Simulation summary

compound; case; theory; remark; result
gas-phase reaction P(NHtBu)3 → P(NH2)(NHtBu)2 + Me2C=CH2; -; CCSD(T)//PBE0-D3(BJ); not checked against measurements; ΔH‡_298K for a single step 285.6 kJ mol⁻¹
gaseous GaCl2(NEtMe); name: dichloro(ethylmethylamido)gallium; B2GP-PLYP-D3(BJ)//ωB97X-D3(BJ); not checked against measurements; "adiabatic ionization energy 8.28 eV; AEA 1.12 eV; first VDE of the corresponding monoanion 2.23 eV"
monoclinic (P21/c) ZrO2 with La on 6.25% of the cation sites and Nb on 6.25% of the cation sites; clamped to the polar phase's (001) plane at -2% biaxial strain, in its own lowest orientation, one quasi-random Zr28La2Nb2O64 cell; r2SCAN meta-GGA; not checked against measurements; "average low-frequency dielectric constant at constant strain 21.5; clamped static out-of-plane κ for the long axis along the film normal and the 2-fold axis in the film plane 17.4; ⟨ε∞⟩ 4.92; lowest principal clamped static permittivity ε^S 17.1; second-largest principal static permittivity at constant strain 22.6; highest principal static relative permittivity at constant strain 24.8"
pristine am-InGaZnO4 surface; C atom (bonded to 3 H and Al, and to In of the surface) of intact adsorbed AlMe3, surface coverage 0.86 nm⁻²; r2SCAN on r2SCAN+rVV10 geometries; "one small patch, and a learned potential made the glass; at best metastable, as a reacted form is lower"; "initial-state Bader charge of C (no core hole) -0.67 e; final-state Bader charge of C, including the core-hole charge -1.34 e; adsorbate Bader electron gain in the core-hole state (overstates charge transfer) 0.22"
reaction [Ti(OH)4(H2O)2] + NO3⁻ + H⁺ ⇌ [TiO(NO3)(OH)(H2O)3] + H2O in aqueous solution; ligand, in any protonation state: nitrate; r2SCAN-D4/SMD//B3LYP-D4 with no outer waters and a literature proton hydration energy; not checked against measurements, and ωB97M-V/SMD's mean absolute error on binding constants is 8.1 log units; base-10 logarithm of the equilibrium constant at 25 °C 2.5
the reaction CH3NCH2* → CH3NCH* + H* on Hf/N-terminated HfN(100); -; rev-vdW-DF2; "not checked against measurements; the program warned about an electronic state"; reaction energy with each species adsorbed separately 0.15 eV
gaseous InMe2Cl; name: chlorodimethylindium; ωB97M-V//ωB97X-D3(BJ); -; r_rms (added-electron orbital, anion at its optimized geometry) 2.2 Å
baddeleyite-type HfO2; substitutional S impurity at the O site (S_O), most stable configuration of each charge state; r2SCAN meta-GGA; "one charge would lose its carrier to a band; not checked against measurements"; "(0/−1) level relative to the valence band maximum 4.70 eV; pressure coefficient of the (0/-1) transition level relative to the valence band maximum 20 meV/GPa; pressure coefficient of the depth of the (0/-1) charge transition level below the conduction band edge -14 meV/GPa"